Calculated properties

compound	symmetry	theory	result
orthorhombic YIn2AlN4	Pmm2	hybrid DFT (HSE06)	density 5.730 g/cm³; mean distance to the nearest neighbour 2.039 Å; lattice constant a 3.466 Å; lattice constant b 7.169 Å; lattice constant c 4.684 Å; mean distance from In to its 4 nearest neighbours 2.162 Å
tetragonal Na2MgGeTe4	I-4	DFT (PBEsol)	density 4.046 g/cm³; mean distance to the nearest neighbour 2.758 Å; lattice constant a 7.487 Å; lattice constant c 9.567 Å; mean distance from the Na site to its 4 nearest neighbours 3.187 Å